Computed values

[r²SCAN on HSE06 geometries] monoclinic ZrO2 in P21/c, defect pair of a carbon-on-oxygen substitution and a chlorine-on-oxygen substitution, charge -2, spin 1/2, on the O site with 4 Zr at a mean 2.21 Å and the O site with 3 Zr at a mean 2.09 Å, about C1 symmetry, nucleus: Zr with 7 O at 2.06 to 2.28 Å, 3.11 Å from the atom with the most spin (remark: hardly checked against measurements for such a metal; much of the isotropic part may be the PAW potential's error; the isotropic part is numerically unsure by about 3 MHz; the orbital term is left out, and may be large; the isotropic part lacks core polarization; in a test radical the isotropic part was over 25% off the all-electron value): ⁹¹Zr isotropic hyperfine coupling constant = 29.0 MHz
[DFT-HSE06] ZrHfO4 in Pc, defect pair of a carbon-on-oxygen substitution and a strontium-on-hafnium substitution, polar orthorhombic phase, Hf and Zr in alternate (001) planes, charge +1, spin 1/2, on the O site with 2 Hf and 2 Zr at a mean 2.19 Å, about C1 symmetry, nucleus: Zr with 7 O at 2.01 to 2.31 Å, 3.26 Å from the atom with the most spin (remark: this charge is never the stable one; the isotropic part is numerically unsure by about 3 MHz; the isotropic part lacks core polarization): ⁹¹Zr isotropic hyperfine coupling constant = -19.4 MHz